With HISS, we obtain for Mn4MoTi (F-43m) a DOS near EF (about ±0.4 eV) of 0.728 states/eV per atom. With hybrid DFT (HSE06), we obtain for strontium replacing magnesium in wolframite-type magnesium wolframate (x_Sr = 25%) a length of lattice vector a of 4.842 Å, a lattice constant b of 5.804 Å, a unit cell dimension c of 5.034 Å, an average distance from the dopant site to its 6 nearest neighbors of 2.388 Å and a change in average atomic volume of 7.820 %. Calculations on a film, in (110) orientation, of Cu4RuY5 (ca. 7 Å thick) with HSEsol yield a computed VBM–CBM gap of 0.0 eV. With PET-OMat-S (machine-learned potential), we obtain for a neutral missing vanadium atom in Ge6MoV2 (C222) (36-atom simulation cell, with respect to the elemental phases) a formation energy E_f of 1.8 eV. With DFT (r2SCAN), we obtain for CuGa2IS3 (P1) a length of lattice vector a of 3.740 Å, a lattice constant b of 6.640 Å, a unit cell dimension c of 6.709 Å, a calculated density of 4.491 g/cm^3, a mean nearest-neighbour distance of 2.325 Å and a mean interatomic distance between iodine and its 2 nearest neighbouring atoms of 2.586 Å. Calculations on Ag4Al2Mg (R-3m) with DFT (r2SCAN) yield a formation energy per atom of 0.0 eV per atom. Calculations on a neutral platinum-on-silver antisite defect (next to 4 Ag and 8 Pt) in Ag3Pt5 (Cmmm) (32 atoms/cell) with hybrid DFT (HSE06) yield a DOS near EF (about ±0.4 eV) of 0.602 states/eV per atom. Calculations on the (100) surface of Ir2Zn2B (P4/mbm) (11.3 Å film) with hybrid DFT (HSE06) (remark: doubtful) yield a DOS near EF (about ±0.2 eV) of 0.212 states/eV per atom. Calculations on FeRh3Sc4 (I4/mmm) with DFT (LDA) yield a DOS near EF (about ±0.4 eV) of 0.567 states/eV per atom. With HISS, we obtain for a (110) film of MgScRhPd (about 11 Å thick) a WF of 4.0 eV. With r2SCAN+rVV10, we obtain for TlCuS (P4/nmm) (remark: doubtful: the gap is so narrow that the bands may be inverted) a directionally averaged hole effective mass (harmonic mean) of 0.541 m0. Calculations on aluminium thiophosphate (C2/m) with r2SCAN+D3(BJ) yield a length of lattice vector a of 10.88 Å, a lattice constant b of 7.290 Å and a unit cell dimension c of 6.130 Å.